Calculated properties

* WOF$_{5}$(OH)³⁻ (aq), pentagonal bipyramidal, doublet: ωB97M-V/SMD//B3LYP-D4 with 12 explicit outer waters net intrinsic atomic orbital charge of the outer-sphere water molecules -0.79 e
* [Hf(C$_{6}$H$_{5}$O)(OH)$_{5}$]2- in aqueous media, octahedral, singlet, ligand bound by 1 phenolic O; ligand, in any protonation state: phenolate: ωB97M-V/SMD//B3LYP-D4 with 12 explicit outer waters net intrinsic atomic orbital charge of the outer-sphere water molecules -0.79 e
* [In(CN)(H$_{2}$O)$_{5}$]²⁺(aq), octahedral, singlet, ligand bound by 1 C; ligand, in any protonation state: cyanide: ωB97M-V/SMD//B3LYP-D4 with 12 explicit outer waters net intrinsic atomic orbital charge of the outer-sphere water molecules 0.74 e
* [Fe(C$_{3}$H$_{2}$O$_{4}$)$_{2}$(H$_{2}$O)$_{2}$]2- in aqueous media, octahedral, quintet, ligand bound by 4 carboxyl O; ligand, in any protonation state: malonate: ωB97M-V/SMD//B3LYP-D4 with 12 explicit outer waters net intrinsic atomic orbital charge of the outer-sphere water molecules -0.40 e